DFT results

At the PBEsol level, a Gd<sub>i</sub><sup>×</sup> center in Gd<sub>3</sub>InO<sub>6</sub> (Cmc2<sub>1</sub>) (40-atom cell) shows a net magnetic moment of the simulation cell (spin only) of 90 μ_B and a maximum local spin moment of 6.844 μ_B. At the BLYP level, the (100) face of Rh<sub>8</sub>Cu (I4/mmm) (8.0 Å film) shows a near-Fermi-level density of states (DOS, window half-width ≈ 0.2 eV) of 1.739 states/eV per atom. At the r2SCAN+SOC level, In substituting for Mg in MgYCu (Pbcm) (1 in 8) shows a near-Fermi-level density of states (DOS, window half-width ≈ 0.4 eV) of 0.634 states/eV per atom. At the PBEsol+SOC level, a Zn<sub>Li</sub> center in cubic K<sub>2</sub>LiAlH<sub>6</sub> (1 in 4) shows a theoretical largest eigenvalue gap in the neighborhood of the Fermi level of 1.412 eV and a theoretical HOMO-LUMO gap of 0.000 eV.